Calculated properties

Task: estimate the ωB97M-V//PBE0-D3(BJ) result for the gas-phase reaction TaCl4 → TaCl3 + Cl (remark: spin-contaminated; a ground state's spin is unsure).
Answer: bond dissociation enthalpy at 298 K 417.5 kJ/mol, Gibbs energy of reaction at 298 K and 1 bar 380 kJ/mol, Gibbs energy of reaction at 500 K and 1 bar 355 kJ/mol and Gibbs energy of reaction at 700 K and 1 bar 329 kJ/mol